DFT results

compound	space group	theory	remark	mixing enthalpy with respect to C2/c CaMgSi<sub>2</sub>O<sub>6</sub> and C2/c CaCdSi<sub>2</sub>O<sub>6</sub> [meV per atom]
ordered CaMg<sub>0.5</sub>Cd<sub>0.5</sub>Si<sub>2</sub>O<sub>6</sub>	C2	PW91	doubtful: it includes the strain energy of another functional's geometry	6.176